Calculated properties

## Ca2Pd4ZnSb3 [P-4m2], Vac_{Pd}^{0} defect (site 1 of 3), calculated in a cell of 30 atoms
r²SCAN results
density of states within about 0.4 eV of the Fermi level: 0.425 states/eV per atom

## HfTiAsP [P-3m1], Ge_{As} defect, substituted fraction x = 1/8
GGA-PBEsol results
density of states within about 0.4 eV of the Fermi level: 0.347 states/eV per atom

## MgRh2BiO6 [R3], Vac_{O}^{0} defect (3-fold site), calculated in a cell of 40 atoms
r²SCAN results
remark: doubtful: the average over energy may be far from the value at the Fermi level itself, and can even change the other way
density of states within about 0.4 eV of the Fermi level: 0.295 states/eV per atom

## ZrTiTe4 [P2/m], Bi_{Zr} defect, substituted fraction x = 1/4
HSE03 results
density of states within about 0.4 eV of the Fermi level: 0.214 states/eV per atom